Calculated properties

Calculations on the hcp Cu (0001) surface (8.2 Å thin film) with DFT-r2SCAN (remark: doubtful: it includes the strain energy of another functional's geometry) yield an E_surf of 1.5 J m⁻². In experiments on Cu (phase not stated), the mean surface energy is 1.72 J/m² (at the melting point).